Computed values

1. ZrSnS4 [P2/m]: rVV10 formation energy -1.0 eV atom⁻¹
2. Cu2PbGeS4 [I-4]: PET-MAD-S 1.6 (machine-learned potential) formation energy -0.4 eV atom⁻¹
3. Nb3Mo3Co7 [R3m]: BLYP (remark: doubtful: it includes the strain energy of another functional's geometry) formation energy 0.0 eV atom⁻¹
4. Li2Br3 [R-3c]: PET-OMat-S (machine-learned potential) formation energy -1.2 eV atom⁻¹
5. Ti3CN2 [P-3m1]: DFT (PBE) formation energy -1.5 eV atom⁻¹
6. AlBNAs [P-6m2]: PET-MAD-S 1.6+D3(BJ) (machine-learned potential) (remark: doubtful: it relaxed to a cell whose proportions differ from the given one's by over 8%) formation energy -0.3 eV atom⁻¹
7. NbMo [Pm-3m]: DFT (PBEsol) (remark: doubtful: it includes the strain energy of another functional's geometry) formation energy -0.1 eV atom⁻¹
8. La3TiAl2O9 [P4/mmm]: DFT-LDA (remark: doubtful: it includes the strain energy of another functional's geometry) formation energy -3.6 eV atom⁻¹
9. CuSnO2 [P4mm]: DFT-LDA formation energy -0.9 eV atom⁻¹
10. CdP2 [I4122]: PET-OMAD-S (machine-learned potential) formation energy -0.1 eV atom⁻¹
11. In2GaBN4 [P3m1]: PET-MAD-S 1.6 (machine-learned potential) formation energy -0.1 eV atom⁻¹
12. YSc2InN4 [I4/mmm]: DFT (PBE) formation energy -1.5 eV atom⁻¹